Computed values

With r2SCAN+rVV10, we obtain for Im-3m Li(110) on P31c Si3N4(10-10) a shortest interfacial contact distance of 1.94 Å and an interface dipole potential of 0.00 eV.

With r2SCAN+rVV10 with HSE06 band edges, we obtain for Re(0001) on top of B-type pentoxide-structured Ta2O5(100) a Schottky barrier Φn of 1.18 eV.